1. amorphous Si76Mg24 oxide: r²SCAN+rVV10 (remark: a learned potential made the glass) mean Born charge (Mg) 1.98 e, mean Born charge (O) -1.63 e, mean Born charge (Si) 3.15 e
2. a-Ge-S-As (33 at.% S and 30 at.% As, balance Ge): r²SCAN+rVV10 (remark: a learned potential made the glass) mean Born charge (As) -0.25 e, mean Born charge (Ge) 2.11 e, mean Born charge (S) -2.12 e
3. amorphous tin aluminum oxide (Sn₀.₇₉Al₀.₂₁O₁.₈₉₅): r²SCAN+rVV10 (remark: a learned potential made the glass) mean Born charge (Al) 2.97 e, mean Born charge (O) -2.03 e, mean Born charge (Sn) 4.09 e
4. a-IGTO (Sn:Ga:In = 65:29:6): r²SCAN+rVV10 (remark: a learned potential made the glass) mean Born charge (Ga) 3.11 e, mean Born charge (In) 3.43 e, mean Born charge (O) -2.07 e, mean Born charge (Sn) 4.12 e
5. amorphous Ge20Si12As5Se63: r²SCAN+rVV10 (remark: a learned potential made the glass) mean Born charge (As) 1.33 e, mean Born charge (Ge) 2.28 e, mean Born charge (Se) -1.27 e, mean Born charge (Si) 2.36 e
6. amorphous Si84Ba6Al5B5 oxynitride with 80% N: r²SCAN+rVV10 (remark: a learned potential made the glass) mean Born charge (Al) 2.86 e, mean Born charge (B) 1.97 e, mean Born charge (Ba) 2.74 e, mean Born charge (N) -2.36 e, mean Born charge (O) -2.00 e, mean Born charge (Si) 3.19 e
7. amorphous Zn80Si20 oxide: r²SCAN+rVV10 (remark: a learned potential made the glass) mean Born charge (O) -1.92 e, mean Born charge (Si) 3.17 e, mean Born charge (Zn) 2.08 e
8. a-Si₀.₂₈₆B₀.₄₁₄N₀.₃:H (30 at.% H, 1.978 g/cm3): r²SCAN+rVV10 (remark: a learned potential made the glass) mean Born charge (B) 0.88 e, mean Born charge (H) -0.32 e, mean Born charge (N) -2.37 e, mean Born charge (Si) 1.69 e
9. a-Se-Ge-Si (34 at.% Ge and 23 at.% Si, balance Se): r²SCAN+rVV10 (remark: a learned potential made the glass) mean Born charge (Ge) 1.05 e, mean Born charge (Se) -1.61 e, mean Born charge (Si) 1.49 e
10. a-Ge-S-Se (32 at.% S and 21 at.% Se, balance Ge): r²SCAN+rVV10 (remark: a learned potential made the glass) mean Born charge (Ge) 2.14 e, mean Born charge (S) -2.00 e, mean Born charge (Se) -1.80 e
11. a-SiAlON (31.4 at.% Si, 8.9 at.% Al, 26.9 at.% O and 32.8 at.% N): r²SCAN+rVV10 (remark: a learned potential made the glass) mean Born charge (Al) 2.77 e, mean Born charge (N) -2.26 e, mean Born charge (O) -1.91 e, mean Born charge (Si) 3.22 e
12. amorphous Zn43In30Ga27 oxide: r²SCAN+rVV10 (remark: a learned potential made the glass) mean Born charge (Ga) 2.91 e, mean Born charge (In) 3.23 e, mean Born charge (O) -2.07 e, mean Born charge (Zn) 2.13 e
13. amorphous Hf59Ti24Ta17 oxide: r²SCAN+rVV10 (remark: a learned potential made the glass) mean Born charge (Hf) 5.17 e, mean Born charge (O) -2.52 e, mean Born charge (Ta) 6.07 e, mean Born charge (Ti) 4.87 e
14. a-Sb-Te-Ge-S (28 at.% Te, 19 at.% Ge and 17 at.% S, balance Sb): r²SCAN+rVV10 (remark: a learned potential made the glass) mean Born charge (Ge) 2.16 e, mean Born charge (S) -2.54 e, mean Born charge (Sb) 1.75 e, mean Born charge (Te) -1.90 e
15. amorphous Si81La19 oxynitride with 16% N: r²SCAN+rVV10 (remark: a learned potential made the glass) mean Born charge (La) 3.85 e, mean Born charge (N) -2.18 e, mean Born charge (O) -1.85 e, mean Born charge (Si) 3.24 e
16. amorphous zirconium titanium oxide (Zr₀.₆Ti₀.₄O₂): r²SCAN+rVV10 (remark: a learned potential made the glass) mean Born charge (O) -2.59 e, mean Born charge (Ti) 4.96 e, mean Born charge (Zr) 5.32 e
17. a-Si₀.₆₇₂N₀.₃₂₈:H (36 at.% H, 2.066 g/cm3): r²SCAN+rVV10 (remark: a learned potential made the glass) mean Born charge (H) -0.46 e, mean Born charge (N) -2.64 e, mean Born charge (Si) 1.68 e
18. amorphous titanium bismuth oxide (Bi/(Ti+Bi) = 0.49): r²SCAN+rVV10 (remark: a learned potential made the glass) mean Born charge (Bi) 4.48 e, mean Born charge (O) -2.69 e, mean Born charge (Ti) 4.93 e
19. amorphous gallium tin zinc aluminum oxide (Sn/(Ga+Sn+Zn+Al) = 0.42, Zn/(Ga+Sn+Zn+Al) = 0.09, Al/(Ga+Sn+Zn+Al) = 0.06): r²SCAN+rVV10 (remark: a learned potential made the glass) mean Born charge (Al) 3.00 e, mean Born charge (Ga) 3.02 e, mean Born charge (O) -2.02 e, mean Born charge (Sn) 4.02 e, mean Born charge (Zn) 2.19 e
20. amorphous Zr90Al10 oxynitride with 25% N: r²SCAN+rVV10 (remark: a learned potential made the glass) mean Born charge (Al) 2.99 e, mean Born charge (N) -3.28 e, mean Born charge (O) -2.66 e, mean Born charge (Zr) 5.08 e
21. a-ITO (In:Sn = 72:28): r²SCAN+rVV10 (remark: a learned potential made the glass) mean Born charge (In) 3.32 e, mean Born charge (O) -2.14 e, mean Born charge (Sn) 4.04 e
22. a-IWO (In:W = 88:12): r²SCAN+rVV10 (remark: a learned potential made the glass) mean Born charge (In) 3.33 e, mean Born charge (O) -2.15 e, mean Born charge (W) 5.52 e
23. a-HfAlLaZrON (18.2 at.% Hf, 10.3 at.% Al, 5.9 at.% La, 5.1 at.% Zr, 40 at.% O and 20.6 at.% N): r²SCAN+rVV10 (remark: a learned potential made the glass) mean Born charge (Al) 2.80 e, mean Born charge (Hf) 4.66 e, mean Born charge (La) 4.27 e, mean Born charge (N) -3.05 e, mean Born charge (O) -2.51 e, mean Born charge (Zr) 4.70 e
24. amorphous tin aluminum zinc oxide (Al/(Sn+Al+Zn) = 0.24, Zn/(Sn+Al+Zn) = 0.22): r²SCAN+rVV10 (remark: a learned potential made the glass) mean Born charge (Al) 2.93 e, mean Born charge (O) -2.01 e, mean Born charge (Sn) 4.00 e, mean Born charge (Zn) 2.18 e